First-principles data

compound & space group & functional & E$_{form}$ [eV atom⁻¹] \\
\hline
Ta2AgCl12 & P-1 & r²SCAN+D3(BJ)-ATM & -1.40 \\
Zn$_{4}$S$_{2}$SeTe & P-4m2, tetragonal & hybrid DFT (HSE06) & -0.82 \\
LaAu$_{2}$InO$_{4}$ (lanthanum gold indium oxide) & P-3m1, trigonal & hybrid DFT (HSE06) & -1.52 \\
In2SbBi & I-42d & hybrid DFT (HSE06) & -0.15 \\